We ran DFT-HSE06 on AgAu3Hg4S4 (space group P-1) (+3% biaxial strain in the (100) plane, other dimensions held) and found that its mean nearest-neighbor separation is 2.367 Å, its shortest center-to-vertex distance in the Hg coordination polyhedron is 2.432 Å and its longest Hg–neighbour distance in the first coordination sphere is 2.639 Å.

We ran DFT-r2SCAN on SrLi$_4$Ge$_3$ (space group #123) (on the lattice of SrMg4Ge3) and found that its mean nearest-neighbor separation is 2.713 Å and its mean Li-site bond distance (CN = 4) is 2.777 Å.

We ran DFT-r2SCAN on Zr2CoNi (space group Amm2) (-3% uniaxial strain along [001], other dimensions held) and found that its mean nearest-neighbor separation is 2.614 Å, its shortest center-to-vertex distance in the Zr coordination polyhedron is 2.621 Å and its longest Zr–neighbour distance in the first coordination sphere is 2.723 Å.

We ran DFT-r2SCAN on TiMo$_7$ (space group #65) (-3% biaxial strain in the (100) plane, other dimensions held) and found that its mean nearest-neighbor separation is 2.664 Å, its shortest center-to-vertex distance in the Mo coordination polyhedron is 2.655 Å and its longest Mo–neighbour distance in the first coordination sphere is 2.692 Å.

When La$_2$Ni$_{17}$ (space group #166) (on the lattice of La2Fe17) is calculated with DFT-PBEsol, the mean nearest-neighbor separation is 2.445 Å and the mean first-shell distance at the Ni site is 2.502 Å.

When Pd$_5$Zn$_3$ (space group #65) (+3% biaxial strain in the (010) plane, other dimensions held) is calculated with DFT-r2SCAN, the mean nearest-neighbor separation is 2.670 Å, the shortest center-to-vertex distance in the Pd coordination polyhedron is 2.607 Å and the longest Pd–neighbour distance in the first coordination sphere is 3.096 Å.

We ran DFT-r2SCAN on TiRh (space group #123) (+4.5% shear strain between [100] and [001]) and found that its mean nearest-neighbor separation is 2.647 Å, its shortest center-to-vertex distance in the Ti coordination polyhedron is 2.647 Å and its longest Ti–neighbour distance in the first coordination sphere is 2.950 Å.

When Pd$_9$NiAg$_2$ (space group #123) (on the lattice of Pd9NiIn2) is calculated with DFT-PBEsol, the mean nearest-neighbor separation is 2.728 Å and the mean Ag-site bond distance (CN = 12) is 2.791 Å.

When V2RhCo (space group P4/mmm) (on the lattice of V2RhPt) is calculated with DFT-r2SCAN, the mean nearest-neighbor separation is 2.630 Å and the mean Co-site bond distance (CN = 12) is 2.637 Å.

We ran DFT-HSE06 on PbIn2O4 (space group Fd-3m) (on the lattice of CaIn2O4) and found that its mean nearest-neighbor separation is 2.186 Å and its mean Pb-site bond distance (CN = 4) is 2.298 Å.

We ran DFT-PBEsol on Ge3Si4 (space group C2/m) (on the lattice of Pt3Si4) and found that its mean nearest-neighbor separation is 2.444 Å and its mean Ge-site bond distance (CN = 8) is 2.535 Å.

When Ag$_3$Rh$_3$Ir$_6$Al$_4$ (space group #8) (on the lattice of Ag3Rh3Co6Al4) is calculated with DFT-PBEsol, the mean nearest-neighbor separation is 2.496 Å and the mean first-shell distance at the Ir site is 2.664 Å.

We ran DFT-PBEsol on MnFe$_5$Ga$_4$ (space group #123) (+3.38% shear strain between [100] and [001]) and found that its mean nearest-neighbor separation is 2.434 Å and its shortest center-to-vertex distance in the Fe coordination polyhedron is 2.387 Å.

When SnGeSSe (space group #6) (+2.25% shear strain between [100] and [001]) is calculated with r2SCAN+rVV10, the mean nearest-neighbor separation is 2.565 Å, the shortest center-to-vertex distance in the Se coordination polyhedron is 2.557 Å and the longest Se–neighbour distance in the first coordination sphere is 3.471 Å.

When CdPbAs$_2$ (space group #40) (on the lattice of CdSnAs2) is calculated with DFT-r2SCAN, the mean nearest-neighbor separation is 2.612 Å and the mean Pb-site bond distance (CN = 4) is 2.704 Å.

When a sheet of VOCl (+4.8% biaxial strain in its plane) is calculated with DFT-r2SCAN, the mean nearest-neighbor separation is 2.149 Å, the thickness between the outermost atoms is 4.977 Å, the shortest center-to-vertex distance in the Cl coordination polyhedron is 2.404 Å and the longest Cl–neighbour distance in the first coordination sphere is 2.404 Å.